pyrite-type ZnO2, -3% uniaxial strain along [111] / PET-MAD-S 1.6+D3(BJ) (machine-learned potential) / ΔE vs. the undeformed cell: 4.750 meV atom⁻¹ / uniaxial normal stress (compression negative): -5.227 GPa